Calculated properties

We ran SevenNet-l3i5 (machine-learned potential) on HfSnO4 (Cmmm) (remark: without LO-TO splitting) and found that its top optical phonon is 738 cm⁻¹.
When chalcopyrite magnesium silicon arsenide is calculated with SevenNet-l3i5 (machine-learned potential), the elastic constant C44 is 28.77 GPa, the Poisson's ratio (Hill average) is 0.344, the longitudinal speed of sound in a polycrystal is 4.940 km/s, the transverse speed of sound in a polycrystal is 2.410 km/s and the elastic Debye temperature is 279.1 K.